First-principles data

| formula | symmetry | theory | net spin moment [μ_B/atom] |
|---|---|---|---|
| pseudocubic Si3P4 | P-43m, #215 | r2SCAN meta-GGA | 0.0 |
| BiSb3Te6 | R-3m, #166 | r²SCAN+rVV10 | 0.0 |
| Zr3N2Cl2 | P63/mmc | r2SCAN meta-GGA | 0.0 |
| Al4HfC4 | P3m1, #156 | r2SCAN meta-GGA | 0.0 |
| CaGeSiO5 | C2/c, #15 | r2SCAN meta-GGA | 0.0 |
| AlCuI4 | P-42c, #112 | r²SCAN+rVV10 | 0.0 |
| Al2Co3O8 | R-3m, #166 | r2SCAN meta-GGA | 0.1 |
| Ni5O8 | P3121 | r²SCAN+U | 0.0 |
| W31N48 | P-31m | BEEF-vdW | 0.0 |
| RbTlCuNbOTe3 | P21/c | r2SCAN meta-GGA | 0.0 |
| RbSnGeSiP3 | C2/m | r²SCAN+rVV10 | 0.0 |
| AcF3 | P63/mmc | r2SCAN meta-GGA | 0.0 |
| Ga3Hf6Ge6SiTe2 | Imm2, #44 | r²SCAN+rVV10 | 0.0 |
| Al8Ni4Fe3 | Pm-3m, #221 | r2SCAN meta-GGA | 0.1 |
| MnMg9O10 | Cmmm, #65 | r2SCAN meta-GGA | 0.0 |
| Ti12O25 | Cm, #8 | HSE06 hybrid DFT | 0.0 |
| ZnCu2Ba2O2Te2 | Cmce, #64 | HSEsol | 0.0 |
| Ga2ZnTeS3 | P1, #1 | r2SCAN meta-GGA | 0.0 |
| Pb2Pd2RuZr2 | I4/mmm, #139 | r2SCAN meta-GGA | 0.0 |
| Cs2Zr4O9 | R-3m | r²SCAN+rVV10 | 0.0 |
| CsLa3Al2Si2Te2 | R-3m | r²SCAN+rVV10 | 0.0 |
| Ga3Zr8Ge11AsTe | Amm2, #38 | r2SCAN meta-GGA | 0.0 |
| Pb2Nb3Ta3 | P4mm, #99 | r2SCAN meta-GGA | 0.0 |
| Co2SiB2 | Cmmm | r2SCAN meta-GGA | 0.0 |